At the GGA-PBE level, arsenic at the tin position (As_Sn) in hexagonal SnNbS₂ (#194) (1 in 8) shows a unit-cell parameter a of 3.344 angstrom, a c lattice constant of 17.50 angstrom, an average distance from the dopant site to its 2 nearest neighbors of 2.707 angstrom and a volume change per atom of -0.457 %. At the GGA-PBE level, C substituting for N (site 4 of 4) in AlBN2 (R3m) (1 in 16) (remark: doubtful) shows a M_tot per cell of 0.997 Bohr magnetons. At the r²SCAN level, the (010) surface of W2MoGeSi5 (Cm) (6.8 Å film) shows a work function φ of 4.30 eV. At the MACE-MPA-0 (machine-learned potential) level, orthorhombic BiAl₂Ni₁₂Sb (#42) shows an isotropic aggregate VS of 2.476 km/s and an elastic-constant Debye temperature TD of 358.4 K. At the GGA-PBEsol level, a (11-20) slab of WC-type niobium(III) nitride (#187) (8.8 Å film) shows an electronic density of states near the Fermi level (within about 0.2 eV) of 0.559 states/eV per atom. At the PBE+D3(BJ) level, chlorine at the sulfur position (Cl_S) (next to 3 Mo) in trigonal MoTaS₂Se₂ (#156) (under -1.5% of biaxial strain in the (0001) plane, 25% Cl) shows a unit-cell parameter a of 3.241 angstrom, an average distance from the dopant site to its 3 nearest neighbors of 2.544 angstrom and a volume change per atom of 0.233 %. According to GGA-PBE, tetragonal Ni₃Fe₃CoMn (#115) has a formation enthalpy of 0.04 eV per atom. At the GGA-PBE level, HfPtBi (I4mm) shows a lowest zone-centre optic mode frequency (negative when imaginary) of 36.26 1/cm. At the PBE+D3(BJ) level, arsenic at the selenium position (As_Se) (site 1 of 2) in epsilon-indium(II) selenide (6.25% As) shows a unit-cell parameter a of 4.062 angstrom, a c lattice constant of 16.30 angstrom, an average distance from the dopant site to its 3 nearest neighbors of 2.608 angstrom and a volume change per atom of -0.679 %. Experimentally, SiO2 (amorphous) has an electron affinity of 0.9 eV (298 K). At the GGA-PBEsol level, a (0001) slab of α-quartz silicon(IV) oxide (#154) (9.1 Å film) shows an E_vac − E_CBM of 4.75 eV. According to r²SCAN+SOC, a (11-20) slab of hexagonal NbTaN₂ (#187) (7.4 Å film) (remark: doubtful) has an electronic DOS g(EF) of 0.273 states/eV per atom. According to HSE, P substituting for O (5-fold site) in RbNaH2O2 (Pm) (under +1% of biaxial strain in the (001) plane (on the ordered crystal's own axes), 1 in 12) (remark: doubtful) has a calculated largest spacing between adjacent energy levels near the Fermi level of 1.698 eV.